| formula | space group | case | theory | computed band-gap energy [eV] | experiment |
|---|---|---|---|---|---|
| InSeI | C2/m | - | DD-r2SCANH | 2.89 | - |
| Sr<sub>2</sub>ScBiO<sub>6</sub> | R-3 | - | PBEsol | 2.21 | - |
| AuSn | Fm-3m | - | HSE06 | 0.00 | AuSn (B8_1, P63/mmc): band gap 0 eV (a metal, no gap) |
| K2Tl3InBr6 | C2 | - | HSE06 | 3.26 | - |
| K<sub>5</sub>AuI<sub>4</sub> | C2/m | - | evGW@r2SCAN | 6.28 | - |
| ScWN<sub>3</sub> | Pmc2<sub>1</sub> | - | HISS | 2.77 | - |
| CdZn<sub>4</sub>STe<sub>4</sub> | Imm2 | - | LDA | 0.80 | - |
| Mg<sub>5</sub>Au | P4/mmm | - | HSE06 | 0.00 | - |
| Y<sub>4</sub>Te<sub>3</sub>Se<sub>4</sub> | C2/m | - | DD-RSH-CAM | 2.26 | - |
| hexagonal BaBr<sub>2</sub> | P-62m | +3% axial strain in the [1-100] direction | LDA | 3.40 | - |
| BaSrO<sub>4</sub> | Cmmm | under biaxial strain of +1% in the (100) plane, other dimensions fixed | HSE06 | 4.23 | - |
| Sc<sub>3</sub>CoAl<sub>3</sub>Ge<sub>2</sub> | P-62m | ε<sub>biax</sub> = +1.5% in the (10-10) plane | HSE06 | 0.00 | - |
| Na3AsS4 | Pmn21 | - | HSE06 | 3.44 | - |
| AlNbO4 | I-4m2 | +1% biaxial strain in the (001) plane | M08-HX | 6.17 | - |
| Sr<sub>2</sub>ZnAsSb | P2<sub>1</sub>/m | - | GW (G0W0@r2SCAN) | 1.08 | - |
| AlBP<sub>2</sub> | R3m | +2.4% shear deformation between [1-100] and [0001] | B3LYP | 1.80 | - |